Nb4Ni3Pt (space group Fmm2) was studied in r²SCAN (remark: doubtful: the cell and its end members may not have kept one structure), where its energy of mixing ΔE_mix (reference states: NbPt and NbNi, both in space group Pmma) equals 21.23 meV atom⁻¹.